| formula | symmetry | system | method | remark | result |
|---|---|---|---|---|---|
| Al2Se2Te | No. 109 | - | DFT (r2SCAN) | without LO-TO splitting | highest zone-center phonon 432 cm⁻¹ |
| AgSb3O6 | P2/m | - | DFT (r2SCAN) | - | electron effective mass 0.68 electron masses |
| Pb2ClF5 | No. 107 | - | DFT (LDA) | - | calculated smallest direct gap 2.049 eV |
| MgTiN2 | R-3m | +2% biaxial strain in the (0001) plane | hybrid DFT (HSE06) | - | calculated band gap 1.44 eV |
| AuRh2Zr | No. 123 | - | DFT-PBEsol | - | bulk modulus 220 GPa |
| CaCP2 | No. 166 | - | DFT-PBEsol | - | volume 26.3 Å³ per atom |
| AuLa2 | No. 166 | - | DFT (r2SCAN) | - | density of states within about 0.2 eV of the Fermi level 1.558 states/eV per atom; mean Fermi velocity 2.589 10⁵ m/s; Drude plasma energy (mean over directions) 3.487 eV; Drude plasma energy (in the basal plane) 3.606 eV; Drude plasma energy (along c) 3.237 eV; resistivity times mean free path, ρλ (mean over directions) 13.41 10⁻¹⁶ Ω m² |
| Zn2SSe | P3m1 | at 4 GPa | Stillinger-Weber (force field) | - | volume 20.5 Å³ per atom |
| WMoSe2Te2 | No. 187 | - | r2SCAN+rVV10 | doubtful | hole mass (harmonic mean over directions) 0.964 m_e |
| GaZr6Sb | No. 200 | fixed Ta6GaSb cell | DFT (r2SCAN) | - | electron-phonon coupling constant λ 1.020; electrons' mean free path at 300 K 1.652 nm |
| CuAg4Si | No. 123 | - | PET-OMat-S (machine-learned potential) | without LO-TO splitting | highest zone-center phonon 254 cm⁻¹ |
| L21 GaFe2Ta | - | - | MACE-MPA-0 (machine-learned potential) | - | volume 13.2 Å³ per atom |